Computed values

With rev-vdW-DF2, we obtain for the band of the rock of CH3 bonded to N (mixed with the rock of CH3 bonded to C; rock of CH2 bonded to C and N; the higher in wavenumber of 2 such; 3 modes per cell) at the reacting site after the step Hf(NEtMe)4 → Hf(NEtMe)3* + NEtMe* on bare Si(100), with buckled dimers (p(2×2)) (1.2 nm² cell) (remark: not checked against measurements; the product may have lower forms) an infrared intensity (per cell, field normal to the surface) of 8.5 km/mol.